Simulation summary

Compound & Case & Functional & Remark & Transition level (0/2-) below E$_{c}$ [eV] & Acceptor level (0/-) below E$_{c}$ [eV] & Double acceptor level (-/2-) below E$_{c}$ [eV] \\
\hline
an interstitial O2 molecule in amorphous InGaZnO4 of low density (5.53 g/cm³) & at a site beside a void where it rests at charge 0 as a triplet O2 molecule, with O bonded to no metal, and O bonded to no metal & DD-PBE0 & a learned potential made the glass; not checked against measurements, and a related check on crystals missed; one site in one model & 0.58 & 0.32 & 0.83 \\